Calculated properties

Q: What does r2SCAN give for the (100) surface of Y3InO in Pm-3m, cubic?
A: The surface energy per unit area is 1.04 J/m^2.

Q: What does r²SCAN0 give for Ag8Bi7NbF32 in I4/mmm (remark: the magnetic order is undecided)?
A: The highest magnetic moment on any atom is 1.16 μ_B and the J_s is 0.03 T.